Zn2SnSiN4 (Pmn21), (110) surface, 8.4 Å film; r2SCAN+D3(BJ)-ATM; E_vac − E_CBM 4.0 eV
ReZrS4, neutral point defect V_Re in a sheet, supercell size: 36 atoms, reference: pure elements; SevenNet-l3i5 (machine-learned potential); ΔEf 3.4 eV
ordered ZrSb0.5P0.5 (#194), point defect Sc_Zr, 1 out of 16; PBEsol; substitutional energy 0.0 eV
AgAu3 (#139), point defect In_Au (site 1 of 2), 1 out of 24; PBEsol; electronic density of states near the Fermi level (within about 0.4 eV) 0.289 states/eV per atom
CrTaN (10-10) surface (#157), 13.1 Å thick film; r2SCAN (remark: doubtful); magnetic moment per atom 0.4 μ_B/atom
CsCl-type RuV, point defect Re_V, 1 out of 16; HSE06; electronic density of states near the Fermi level (within about 0.4 eV) 0.608 states/eV per atom
monazite CrLaO4, point defect Cl_O (site 1 of 4), 1 out of 16; HSE06; substitutional energy 1.2 eV
AlW4Se8 (#216); PET-MAD-S 1.6 (machine-learned potential) (remark: doubtful: the cell is unstable against strain in DFT); speed of sound (longitudinal, polycrystalline) 4.283 km s⁻¹; polycrystalline transverse sound velocity 2.363 km s⁻¹; θD from elastic constants 286.0 K